Simulation summary

PBE gives a (0 0 1)-oriented Ru3Ga4 surface in C2/m (9.6 Å film) (remark: doubtful: it includes the strain energy of another functional's geometry) a surface energy per unit area of 1.35 J m-2. PBE predicts that a (0 1 0)-oriented ordered PtGe0.5Si0.5 surface in P21/m (3.7 Å film) has a surface energy per unit area of 0.87 J m-2. PBE predicts that a (1 1 0)-oriented CuInAl surface in F-43m (10.8 Å film) has a surface energy per unit area of 0.82 J m-2. AM05 predicts that a (0001)-oriented CrSi2-type TaGe2 surface (11.2 Å film) (remark: doubtful: it includes the strain energy of another functional's geometry) has a surface energy per unit area of 2.05 J m-2. MACE-MPA-0 (machine-learned potential) gives a (0 1 0)-oriented Ag2CuSn surface in Pm (6.9 Å film) a surface energy per unit area of 0.60 J m-2. r²SCAN gives a (1 0 0)-oriented NiPtGeSi surface in Pmn21 (3.6 Å film) (remark: doubtful: it includes the strain energy of another functional's geometry) a surface energy per unit area of 1.23 J m-2. PET-MAD-S 1.6 (machine-learned potential) predicts that the (110) surface of ReTe2 in Pa-3 (4.6 Å film) has a surface energy per unit area of 0.83 J m-2. PET-MAD-S 1.6 (machine-learned potential) predicts that a (0 0 1)-oriented Ir2SbAsS2 surface in P21 (11.8 Å film) has a surface energy per unit area of 1.26 J m-2. PET-OMat-S (machine-learned potential) predicts that the (111) surface of NiCu2 in Fm-3m (12.7 Å film) has a surface energy per unit area of 1.18 J m-2. LDA predicts that a (10-10)-oriented WTiC2 surface in R-3m (5.2 Å film) has a surface energy per unit area of 3.77 J m-2. WC gives a (1 0 0)-oriented ordered TiSi0.5Ge0.5 surface in C2/m (4.4 Å film) (remark: doubtful: it includes the strain energy of another functional's geometry) a surface energy per unit area of 1.10 J m-2. PBEsol gives a (1 0 0)-oriented ordered Sn0.5Si0.5O2 surface in Pmn21 (4.4 Å film) a surface energy per unit area of 1.76 J m-2. MACE-MPA-0 (machine-learned potential) gives the (110) surface of B2 CoAl in Pm-3m (10.0 Å film) a surface energy per unit area of 2.10 J m-2. PBE predicts that the (010) surface of AlGa3N4 in Cm (8.0 Å film) has a surface energy per unit area of 1.77 J m-2. MACE-MPA-0 (machine-learned potential) predicts that the (110) surface of β-Cu2P2O7 in C2/m (10.4 Å film) has a surface energy per unit area of 0.31 J m-2. PBEsol gives a (1 1 0)-oriented rock-salt CdO surface (6.6 Å film) a surface energy per unit area of 1.33 J m-2. As measured, CdO (Fm-3m) has a mean surface energy of 0.5 J/m² (rough surface enthalpy from heat of dissolution of powder, heat of solution calorimetry). SevenNet-l3i5 (machine-learned potential) gives a (1 0 0)-oriented α-CdSO4 surface (13.1 Å film) a surface energy per unit area of 0.32 J m-2. PBEsol predicts that a (0 1 0)-oriented CoNiSi2 surface in Pmc21 (11.5 Å film) has a surface energy per unit area of 3.30 J m-2. PET-OMat-S (machine-learned potential) gives a (0 1 0)-oriented TaW3Mo surface in Fmm2 (4.5 Å film) a surface energy per unit area of 2.83 J m-2. PET-OMAD-S (machine-learned potential) predicts that a (1 1 0)-oriented CaLaCd2 surface in Fm-3m (8.1 Å film) has a surface energy per unit area of 0.65 J m-2. MACE-MPA-0 (machine-learned potential) predicts that the (101) surface of CuAl2-type CrSb2 in I4/mcm (4.2 Å film) has a surface energy per unit area of 0.44 J m-2. LDA predicts that the (11-20) surface of ScGaN2 in P3m1 (8.5 Å film) (remark: doubtful: it includes the strain energy of another functional's geometry) has a surface energy per unit area of 1.58 J m-2. r²SCAN+rVV10 predicts that a (0 0 1)-oriented WGe2 surface in I4/mmm (4.1 Å film) (remark: doubtful: it includes the strain energy of another functional's geometry) has a surface energy per unit area of 1.83 J m-2. PBE gives a (1 1 0)-oriented HfTiRuCu surface in P4mm (4.4 Å film) (remark: doubtful: it includes the strain energy of another functional's geometry) a surface energy per unit area of 1.93 J m-2.